Computed values

Crystal	Space group	Case	Theory	Remark	Result
Ti₆AuAs₂	P-62m, no. 189	-	PBEsol	-	volume 16 Å³ per atom
CaY3	P63/mmc	-	r²SCAN	-	volume 35 Å³ per atom
Mo₆PtGa	Pm-3, no. 200	neutral molybdenum vacancy defect, 32-atom cell	optB88-vdW	-	density of states within about 0.4 eV of the Fermi level 0.798 states/eV per atom
MgY₃Cu₈	Cm, no. 8	neutral copper vacancy defect (site 1 of 4), 36-atom cell	r²SCAN	-	density of states within about 0.4 eV of the Fermi level 0.581 states/eV per atom
NiAs-type titanium(II) sulfide	-	substitutional cobalt on the titanium site, 1 in 18	r2SCAN+rVV10	doubtful: the cells may be in different spin or electronic states, so their differences needn't come from the stated change	density of states within about 0.4 eV of the Fermi level 0.565 states/eV per atom; net spin moment of the cell 4.327 μB
Ta₅VSn₂	P-4m2, no. 115	substitutional hafnium on the vanadium site, 1 in 4	PET-MAD-S 1.6 (machine-learned potential)	-	substitution energy -0.4 eV
RhAs₂ (rhodium diarsenide)	P2₁/c, no. 14	(001) surface, 11.2 Å film	MACE-MPA-0 (machine-learned potential)	-	surface energy 0.9 J/m²
rock salt cerium mononitride(110) slab	-	5.3 Å film	optPBE-vdW	-	density of states within about 0.2 eV of the Fermi level 3.290 states/eV per atom
Zr3GeN	Cmcm	-	r2SCAN+SOC	-	density of states within about 0.4 eV of the Fermi level 0.427 states/eV per atom
Hg₃STe₂(100) slab	Imm2, no. 44	4.5 Å film	HSE06	-	electron affinity 3.6 eV
PdIn	C2/m, no. 12	substitutional lead on the indium site (next to 5 In and 6 Pd), 1 in 15	PET-MAD-S 1.6 (machine-learned potential)	-	substitution energy 0.7 eV
ZrIrCuAl(110) slab	F-43m, no. 216	8.9 Å film	HSEsol	doubtful: it includes the strain energy of another functional's geometry	surface energy 1.9 J/m²
Ca2Al2O5	Ima2	Pd substituting for Ca, 1 in 8	PBEsol+DMFT	-	largest lasting moment of a d shell in the paramagnet 1.690 μB; largest instantaneous moment of a d shell 1.765 μB
TeAsCl	P6₃mc, no. 186	sheet, 2 layers	HISS	doubtful	electron affinity 7.1 eV
half-Heusler TaCoSn	-	substitutional lead on the tin site, 1 in 8	r²SCAN	-	lattice constant a 5.933 Å; mean distance from the doped site to its 4 nearest neighbours 2.599 Å; change in volume per atom 0.565 %
MgScRhPd(110) slab	F-43m, no. 216	4.5 Å film	PET-MAD-S 1.6 (machine-learned potential)	-	surface energy 1.4 J/m²
Hf₅In₃	Cmmm, no. 65	neutral indium vacancy defect (next to 10 Hf and 2 In), 32-atom cell, Hf-rich	SevenNet-0 (machine-learned potential)	-	formation energy 1.9 eV
CrRu₂(001) slab	C2/m, no. 12	12.0 Å film	PBEsol	-	magnetic moment 0.2 μB per atom
W₂O₃I₄	P-1, no. 2	substitutional selenium on the iodine site (site 3 of 3), 1 in 16	r2SCAN+rVV10	doubtful: the moment doesn't fit the electron count, so bands are partly filled on this k-mesh	net spin moment of the cell 0.889 μB; largest spin moment on one atom 0.181 μB
RuIr3Co	-	(001) film, about 10 Å thick (on the ordered crystal's own axes), with Cu for the outermost Ir	PBEsol	-	magnetic moment 0.3 μB per atom
V5S8	C2/m	Ga substituting for S (site 2 of 3), 12.5% Ga	EV93	-	density of states within about 0.4 eV of the Fermi level 0.555 states/eV per atom; spin polarisation near the Fermi level 14.50 %; net spin moment of the cell 1.452 μB; largest spin moment on one atom 1.672 μB
TaNb₂WS₈	R3m, no. 160	substitutional bromine on the sulfur site (site 5 of 8), 1 in 24	HSEsol	-	density of states within about 0.4 eV of the Fermi level 0.423 states/eV per atom
Ba₈Sb₅Te	I-4, no. 82	neutral tellurium-on-antimony antisite defect (site 1 of 2), 28-atom cell, from the pure elements	r²SCAN	-	formation energy -2.1 eV
LiSrP	P-6m2, no. 187	substitutional lanthanum on the strontium site, 1 in 8	optPBE-vdW	-	net spin moment of the cell 1 μB; largest spin moment on one atom 0.097 μB